Simulation summary

Calculations on MoRe$_2$Ti [Fm$\bar{3}$m] (-3% biaxial strain in the (110) plane) with PET-OMat-S (machine-learned potential) yield a lowest ω$_{opt}$(Γ) (< 0 if imaginary) of 168.9 cm⁻¹. With PET-OMat-S (machine-learned potential), we obtain for LaMnPb$_2$ [I4/mmm] (remark: not the ground state) a lowest ω$_{opt}$(Γ) (< 0 if imaginary) of 41.78 cm⁻¹. Calculations on Al$_3$Cu$_2$Rh [Fmm2] with MACE-MPA-0 (machine-learned potential) yield a lowest ω$_{opt}$(Γ) (< 0 if imaginary) of -35.89 cm⁻¹. Calculations on CoFe$_3$Ni$_5$Pt$_3$ [Pmm2] with PET-OMat-S (machine-learned potential) yield a lowest ω$_{opt}$(Γ) (< 0 if imaginary) of 78.17 cm⁻¹. Calculations on orthorhombic tridymite (silica) [C222$_1$] with PBE yield a lowest ω$_{opt}$(Γ) (< 0 if imaginary) of 35.41 cm⁻¹. Calculations on Ta2W3Nb [Cmm2] with MACE-MPA-0 (machine-learned potential) yield a lowest ω$_{opt}$(Γ) (< 0 if imaginary) of 47.38 cm⁻¹. With MEAM (force field), we obtain for Fe$_3$Mn$_3$Ni$_2$ [P4mm] a lowest ω$_{opt}$(Γ) (< 0 if imaginary) of 99.83 cm⁻¹. With PBEsol, we obtain for InAlN2 [P4/mmm] a lowest ω$_{opt}$(Γ) (< 0 if imaginary) of -109.9 cm⁻¹. Calculations on Fe$_2$Ge$_3$ [P$\bar{4}$c2] with MACE-MPA-0 (machine-learned potential) yield a lowest ω$_{opt}$(Γ) (< 0 if imaginary) of -27.07 cm⁻¹. Calculations on BInNP [P$\bar{6}$m2] with LDA yield a lowest ω$_{opt}$(Γ) (< 0 if imaginary) of -139.0 cm⁻¹. With PBE, we obtain for K2CdSe2O6 [R-3m] (-0.5% biaxial strain in the (0001) plane) a lowest ω$_{opt}$(Γ) (< 0 if imaginary) of -50.45 cm⁻¹, an average high-frequency dielectric constant of 3.154, an isotropically averaged refractive index n(λ → ∞) of 1.776 and an extraordinary minus ordinary refractive index of -0.213. Calculations on C$_2$MoTi [P$\bar{6}$m2] with PET-OMat-S (machine-learned potential) yield a lowest ω$_{opt}$(Γ) (< 0 if imaginary) of 260.4 cm⁻¹. With CHGNet 0.3.0+D3(BJ) (machine-learned potential), we obtain for orthorhombic silicon diselenide [Ibam] (-0.75% biaxial strain in the (001) plane) a lowest ω$_{opt}$(Γ) (< 0 if imaginary) of 48.98 cm⁻¹. Calculations on bismuth monotelluride [Fm$\bar{3}$m] (+0.5% biaxial strain in the (110) plane) with PBE yield a lowest ω$_{opt}$(Γ) (< 0 if imaginary) of 87.25 cm⁻¹. With SevenNet-0 (machine-learned potential), we obtain for InLiO [C2/m] a lowest ω$_{opt}$(Γ) (< 0 if imaginary) of -176.1 cm⁻¹. With SevenNet-l3i5 (machine-learned potential), we obtain for MnOSZn [P3m1] a lowest ω$_{opt}$(Γ) (< 0 if imaginary) of 77.92 cm⁻¹. With PBE, we obtain for AlBiLaO$_6$Sc [R3] a lowest ω$_{opt}$(Γ) (< 0 if imaginary) of 82.40 cm⁻¹. Calculations on NbSe$_4$Zr [P$\bar{3}$m1] with GFN1-xTB (tight binding) (remark: doubtful: it relaxed to a cell whose proportions differ from the given one's by over 8%) yield a lowest ω$_{opt}$(Γ) (< 0 if imaginary) of -74.15 cm⁻¹. Calculations on AlBNP [P$\bar{6}$m2] (+1.5% shear strain between [1-100] and [11-20]) with LDA yield a lowest ω$_{opt}$(Γ) (< 0 if imaginary) of 48.79 cm⁻¹. Calculations on GaInS$_6$Sc$_2$ [R3] with MACE-MPA-0 (machine-learned potential) yield a lowest ω$_{opt}$(Γ) (< 0 if imaginary) of 74.72 cm⁻¹. With rev-vdW-DF2, we obtain for FeSe [P4/nmm] (-1.5% uniaxial strain along [110]) (remark: doubtful) a lowest ω$_{opt}$(Γ) (< 0 if imaginary) of 139.5 cm⁻¹. Calculations on AsB$_8$N$_6$P [Pmm2] with GFN1-xTB (tight binding) yield a lowest ω$_{opt}$(Γ) (< 0 if imaginary) of -319.9 cm⁻¹. With LDA, we obtain for cubic calcium titanate [Pm$\bar{3}$m] (at 3 GPa) a lowest ω$_{opt}$(Γ) (< 0 if imaginary) of -141.9 cm⁻¹. With GFN1-xTB (tight binding), we obtain for ordered Sn$_{0.1}$Si$_{0.9}$ [Imm2] a lowest ω$_{opt}$(Γ) (< 0 if imaginary) of 61.44 cm⁻¹. With SevenNet-l3i5 (machine-learned potential), we obtain for monoclinic In₃AlGaN₂Sb₃ [Cm] (remark: doubtful: it relaxed to a cell whose proportions differ from the given one's by over 8%) a lowest ω$_{opt}$(Γ) (< 0 if imaginary) of 27.03 cm⁻¹. Calculations on Al$_2$NbNi [I$\bar{4}$m2] (+1.5% biaxial strain in the (001) plane) with PBE yield a lowest ω$_{opt}$(Γ) (< 0 if imaginary) of 125.8 cm⁻¹. Calculations on zinc germanium nitride [R3m] with PBE+D3(BJ) yield a lowest ω$_{opt}$(Γ) (< 0 if imaginary) of 120.0 cm⁻¹. Calculations on AlIn$_5$N$_4$P$_2$ [Cm] with PBE yield a lowest ω$_{opt}$(Γ) (< 0 if imaginary) of 50.92 cm⁻¹. With PBE, we obtain for Cu$_2$HfSe$_4$Zn [I$\bar{4}$2m] a lowest ω$_{opt}$(Γ) (< 0 if imaginary) of 37.53 cm⁻¹. With PBE+D3(BJ), we obtain for antimony telluride [R$\bar{3}$m] (-1% biaxial strain in the (0001) plane) a lowest ω$_{opt}$(Γ) (< 0 if imaginary) of 51.86 cm⁻¹. With PET-OMat-S (machine-learned potential), we obtain for MgCdSSe [R3m] (+2.4% uniaxial strain along [0001], other dimensions held) a lowest ω$_{opt}$(Γ) (< 0 if imaginary) of 50.12 cm⁻¹. Calculations on 1T-TiS2 [P-3m1] (+1% biaxial strain in the (0001) plane) with r²SCAN+rVV10 yield a lowest ω$_{opt}$(Γ) (< 0 if imaginary) of 129.3 cm⁻¹.